DFT results

When the reaction SiCH2CHCH2(a) → CH2CHCH2(a) + Si(a) on δ-Ni2Si(100), Ni termination, b < a < c axis convention is calculated with harmonic transition-state theory on rev-vdW-DF2 (remark: this method missed its lab check on barriers), the log10 k_fwd (s⁻¹) at 200 °C is 3.4, the log10 k_fwd (s⁻¹) at 300 °C is 5.2 and the log10 k_fwd (s⁻¹) at 400 °C is 6.4.

We ran harmonic transition-state theory on r2SCAN+rVV10//rev-vdW-DF2 on the surface reaction HCO_ads → CO_ads + H_ads on single-crystal Co(0001) (remark: the same calculation in rev-vdW-DF2 missed its lab check on barriers; the saddle is mainly another motion than the bond's breaking) and found that its log10 k_fwd (s⁻¹) at 200 °C is 10.7, its log10 k_fwd (s⁻¹) at 300 °C is 11.2, its log10 k_fwd (s⁻¹) at 400 °C is 11.5 and its log10 of the backward rate constant in site⁻¹ s⁻¹ at 300 °C and unit coverages is 0.9.

When the reaction Rh(CH3C(O)CHC(CH2)O)(acac)* → Rh(acac)* + CH3C(O)CHC(CH2)O* on Rh(111) precovered with 2.5 I per nm² (1.57 nm² cell, acac: acetylacetonate) is calculated with harmonic transition-state theory on RPBE//rev-vdW-DF2 (remark: DFT didn't follow the whole path), the log10 k_fwd (s⁻¹) at 200 °C is 3.8, the log10 k_fwd (s⁻¹) at 300 °C is 5.6, the log10 k_fwd (s⁻¹) at 400 °C is 6.9 and the log10 of the backward rate constant in site⁻¹ s⁻¹ at 300 °C and unit coverages is 4.6.

When CH3CHC(a) → CH2CHC(a) + H(a) on TiN(100)-N/Ti is calculated with harmonic transition-state theory on optB88-vdW//rev-vdW-DF2 (remark: the same calculation in rev-vdW-DF2 missed its lab check on barriers), the log10 k_fwd (s⁻¹) at 200 °C is 0.1, the log10 k_fwd (s⁻¹) at 300 °C is 2.2, the log10 k_fwd (s⁻¹) at 400 °C is 3.7 and the log10 of the backward rate constant in site⁻¹ s⁻¹ at 300 °C and unit coverages is 8.5.